rev-vdW-DF2 predicts that Al adatom on Rh(111) precovered with 11.4 Al atoms per nm² (simulation cell of 1.57 nm² in the surface plane) (remark: the surface itself rearranges; the layer has a lower arrangement that the search missed; the search may have missed a lower arrangement of the layer) has a shortest bond from adsorbate Al to surface Rh of 2.50 Å and a shortest bond from adsorbate Al to surface Al of 2.70 Å.